Simulation summary

[LDA] Ag6CdGe [P4/mmm, No. 123]: heat of formation = 0.0 eV/atom